When NiAs-type IrSn [P63/mmc] is calculated with r²SCAN with spin–orbit coupling (remark: not checked against measurements), the ballistic conductance per area (across the (0001) plane) is 0.578 ×10¹⁵ S/m², the ballistic conductance per area (across the (10-10) plane) is 0.718 ×10¹⁵ S/m², the ballistic conductance per area (across the (11-20) plane) is 0.704 ×10¹⁵ S/m², the ballistic conductance per area (across the (10-11) plane) is 0.671 ×10¹⁵ S/m² and the ballistic conductance per area (mean over all planes) is 0.656 ×10¹⁵ S/m².
When Cl in place of one Ti atom 4.2 Å below the TiN(100) surface is calculated with rev-vdW-DF2 (remark: run without spin, though it may be magnetic), the height of Cl above the clean surface's top atoms is -3.60 Å, the displacement of Cl from the lattice site is 0.65 Å, the distance from Cl to the nearest N is 2.19 Å, the distance from Cl to the nearest Ti is 2.41 Å, the Bader charge of Cl is -0.45 e and the largest displacement of a host atom is 0.73 Å.
We ran scalar-relativistic r²SCAN on a free pair of neutral germanium and cadmium atoms (lowest-lying electronic state obtained) (remark: the basis may hold a barely bound electron too tightly) and found that its energy of the next electron configuration found above the lowest (0.35 Å apart) is 0.86 eV.
When a pair made of a fluorine-for-oxygen substitution and a tin-for-silicon substitution (F(O)–Sn(Si)) in quartz (SiO2) [P3221] (charge 0, spin 1/2, about C1 symmetry, nucleus: O with 1 Si at 1.59 Å and 1 Sn at 1.97 Å, 1.97 Å from the atom with the most spin) is calculated with DD-PBE0 on HSE06 geometries, the isotropic ¹⁷O hyperfine coupling a is -51.8 MHz, the axial ¹⁷O hyperfine coupling b (A∥ = a + 2b) is -16.5 MHz, the quadrupole coupling eQVzz/h of ¹⁷O is -4.96 MHz and the net spin on the atom (in its Voronoi cell) is 0.091 electrons.
When the Σ37 (610)[001] symmetric tilt grain boundary in diamond-cubic Ge is calculated with DFT-PBEsol (remark: not checked against measurements; may depend on the cell's size), the work of separation is 1.61 J/m².
We ran DLPNO-CCSD(T)/CBS//B3LYP-D4 plus ωB97M-V/SMD solvation on the aqueous cleavage of the Si-O bond of Si(OH)2F-OSiH3 (a cluster model of SiO2) by water (3 further explicit waters, in pure water, associative path) (remark: this method missed its lab check) and found that its Gibbs energy barrier at 25 °C (largest rise from the reactants or any minimum reached first) is 61.4 kJ/mol and its log10 of the Eyring rate per bond in s⁻¹ (25 °C, in pure water) is 2.0.
We ran r²SCAN+rVV10 on a free-standing (010) film of 6 cation layers cut from monoclinic (P21/c) ZrO2 (with 2 HF taken up on each face per 27 Å² cell) (remark: not checked against measurements) and found that its spacing between cation layers 1 and 2 (counted from the surface, mean of both faces) is 2.618 Å, its spacing between cation layers 2 and 3 (counted from the surface, mean of both faces) is 2.620 Å and its spacing between cation layers 3 and 4 (counted from the surface, mean of both faces) is 2.616 Å.
When gaseous Al(CH3)2Cl (10 Pa in 100 Pa of N2) is calculated with PBE0-D3(BJ) (remark: not checked against measurements), the log10 of the equilibrium fraction of formula units that are monomers (100 °C) is -2.3, the log10 of the equilibrium fraction of formula units that are monomers (200 °C) is -0.4, the log10 of the equilibrium fraction of formula units that are monomers (300 °C) is 0.0 and the log10 of the equilibrium fraction of formula units that are monomers (400 °C) is 0.0.
We ran transition-state theory on rev-vdW-DF2//r²SCAN+rVV10 (no better than guessing on published processes) on the initial uptake of WF6 with no inhibitor on Cu2O(100) at a bridging OH coverage of 5.6 nm⁻² (a proxy for the native oxide on Cu) versus amorphous SiO2 at a surface OH coverage of 4.1 nm⁻² (precursor pressure at the surface 10 Pa) (remark: this method missed its lab check on sticking probabilities; first steps on ideal surfaces, not a film's selectivity; one patch of a glass that a learned potential made; the slab has a lower form; this approach missed its lab check on selectivity) and found that its log10 of the uptake rate on oxidised Cu over that on SiO2 (250 °C) is 1.8, its log10 of the uptake rate on oxidised Cu over that on SiO2 (400 °C) is 1.7 and its log10 of the uptake rate on oxidised Cu over that on SiO2 (550 °C) is 1.6.
We ran ωB97M-V//ωB97X-D3(BJ) on the N2H3 + H⁺ + 2e⁻ channel in the electron ionization of gas-phase N2H4 (parent molecule: hydrazine) and found that its thermochemical threshold energy at 0 K is 16.88 eV.
We ran r²SCAN+rVV10 on EtNH2 adsorbed on Si(100)-(2×1), with one OH and one H on each dimer, and every OH on the same side of the row (coverage 0.85 × 10¹⁴ cm⁻², molecular state) (remark: not checked against measurements) and found that its adsorption energy (negative if bound) is -0.85 eV.
We ran RPBE ΔSCF on r²SCAN+rVV10 geometries on an N atom (in C6H18N3Ti; bonded to 2 C and Ti, and to Ru of the surface) of the adsorbed product of the step Ti(NMe2)4 → Ti(NMe2)3* + NMe2* on Ru(0001), with a quarter layer of O in hcp hollows (2×2) (coverage 0.99 per nm²) (remark: not checked against measurements; the product may have lower forms) and found that its core-level N 1s binding-energy shift (relative to N bonded to 2 C and Ti in gaseous Ti(NMe2)4, after adding the adsorbate-free surface's work function) is 0.43 eV.
When gaseous PCl2(NEtMe) (name: dichloro(ethylmethylamino)phosphine) is calculated with binary-encounter-Bethe (BEB) theory on Hartree-Fock orbitals with an ωB97M-V threshold (remark: not checked against measurements), the electron-impact ionization rate coefficient (Maxwellian electrons, kT = 2 eV) is 4.2e-16 m³/s, the electron-impact ionization rate coefficient (Maxwellian electrons, kT = 3 eV) is 3.5e-15 m³/s, the electron-impact ionization rate coefficient (Maxwellian electrons, kT = 5 eV) is 2.4e-14 m³/s and the electron-impact ionization rate coefficient (Maxwellian electrons, kT = 10 eV) is 1.3e-13 m³/s.
We ran DFT-PBEsol on a gallium-for-silicon substitution (Ga(Si)) in cubic CoSi2 [Fm-3m] (remark: not checked against measurements) and found that its formation energy relative to that of Ga's most stable site (extreme Co-rich limit, where a native defect costs no energy) is 0.00 eV, its formation energy relative to that of Ga's most stable site (extreme Si-rich limit, where a native defect costs no energy) is 0.35 eV and its formation energy relative to that of Ga's most stable site (chemical potentials midway between their two extremes) is 0.00 eV.
When a Zn atom (bonded to 4 O; to 5 O without the defect; 3.49 Å from the defect) at interstitial H (charge -1; as a hydroxyl; nearest metals Ga at 2.4 Å, In at 2.6 Å, In at 2.6 Å, Zn at 3.0 Å and Ga at 3.2 Å) in amorphous InGaZnO4 generated with a cooling rate of 270 K/ps is calculated with LAK on r²SCAN geometries (remark: such values missed their lab check; a learned potential made the glass; it may ionize in a larger cell; metals trap two of the electrons, and in HSE06 such forms are almost never as stable as charge +1; includes a lasting rearrangement of the glass), the quadrupole coupling C_Q of ⁶⁷Zn is 35.6 MHz.
We ran CCSD(T)//ωB97X-D3(BJ) on the gas-phase dissociative ionization e⁻ + SeHI → SeH⁺ + I + 2 e⁻ (remark: not checked against measurements) and found that its thermochemical threshold energy at 0 K is 11.41 eV.
When a Zn atom (neighbours O at 1.94, 1.97, 1.98 and 2.00 Å; nearest metal Zn at 2.94 Å; 2.9 Å from the defect) at interstitial H (charge 0; as H on metal; nearest metals Zn at 2.0 Å, Zn at 2.1 Å, Ga at 2.8 Å, Zn at 2.9 Å and Ga at 3.0 Å) in amorphous oxide with a metal composition of In:Ga:Zn = 2:2:1 is calculated with DFT-r2SCAN (remark: a learned potential made the glass; this form is never the stable one in HSE06), the net s spin on the atom (in its PAW sphere) is -0.001 electrons, the net p spin on the atom (in its PAW sphere) is -0.001 electrons and the net d spin on the atom (in its PAW sphere) is 0.000 electrons.
When the surface step CH3C(O)O* + O* → CH2C(O)O* + OH* on the (111) face of copper is calculated with optB88-vdW//rev-vdW-DF2 (remark: the same calculation in rev-vdW-DF2 missed its lab check; no saddle was found on the path), the energy of the proposed path's top above the separately adsorbed reactants is 1.07 eV.
When the dissociation of rearranged TiH2⁺ into TiH⁺ and H in the gas phase is calculated with ωB97M-V//ωB97X-D3(BJ) (remark: not checked against measurements), the dissociation energy at 0 K is 2.34 eV.
We ran RPBE//r²SCAN+rVV10 on Si2Cl6 adsorbed on W (110), bare (1.13 nm² of surface per supercell) (remark: not checked against measurements; a lower, reacted state exists) and found that its molecular adsorption energy (negative if bound) is 1.11 eV.
We ran r²SCAN+rVV10 with PBEsol's Born charges and ε∞ on SrO in the B1 (NaCl) phase (stress-free, space group Fm-3m, pseudocubic axes a ≤ b ≤ c, single domain at 0 K and fixed strain) (remark: not checked against measurements) and found that its permittivity between fields of ±1 MV/cm (along c) is 16.9, its polarization induced by 1 MV/cm (along c) is 1.41 μC/cm² and its energy density stored at 1 MV/cm (along c) is 0.70 J/cm³.
We ran transition-state theory on r²SCAN+rVV10 on the reaction [C5H7O2]* + Mo(cht)(CO)3 → [C5H7O2]Mo(cht)(CO)2* + CO (Mo(cht)(CO)3 = tricarbonyl(cycloheptatriene)molybdenum) at a full inhibitor layer of acetylacetone (enol) (bound by Hacac + NH2* → C5H7O2* + NH3; 3.4 per nm²) on amorphous Si3N4 with 4.3 NH2 and 4.3 NH per nm² (1.16 nm² cell, gas at 10 Pa) (remark: not checked against measurements; an unconfirmed saddle; its edge-sharing tetrahedra may be unusually reactive; one patch of a glass that a learned potential made; the slab has a lower form; with estimated vibrations) and found that its log10 of the net rate per site in s⁻¹, ignoring competing reactions (150 °C) is -10.2, its log10 of the net rate per site in s⁻¹, ignoring competing reactions (250 °C) is -8.4 and its log10 of the net rate per site in s⁻¹, ignoring competing reactions (350 °C) is -7.2.
When gaseous SnCl(NH2) (name: amidochlorotin) is calculated with ωB97M-V//ωB97X-D3(BJ) (remark: not checked against measurements), the vertical ionization energy is 9.69 eV, the adiabatic ionization energy is 9.04 eV, the vertical electron affinity is 0.45 eV, the adiabatic electron affinity is 0.84 eV and the anion vertical detachment energy is 1.42 eV.
When S on O's site in monoclinic HfO2 [P21/c] (on the O site with 3 Hf neighbours at a mean 2.08 Å, net spin 0 μB at charge +2 and 1 μB at charge +1) is calculated with DD-r²SCAN (remark: it has rearranged away from the named sites; a lower electronic state was found; one charge is never the lowest (negative U); the host also self-traps holes; such barriers missed their lab check, and real ones can be far lower), the classical capture barrier from the configuration-coordinate curves (hole capture at charge +1) is 0.03 eV and the Marcus capture barrier (hole capture at charge +1) is 0.02 eV.